1. CaNiSi3 [Cmmm]: r²SCAN net magnetization 0.00 μ_B/atom